Simulation summary

W diffusion along the coincidence interface of Ru(0001) with Al-terminated α-Al2O3(0001) (3:1 surface unit cells, twist angle 30°, in-plane strain in Al2O3 of -1.6% and -1.6%) was studied in r²SCAN (remark: this method missed its lab check; an idealized interface; the cell's two interfaces act on each other across the thin layer), where its energy of the substitutional W above the most stable state of W there equals 0.00 eV.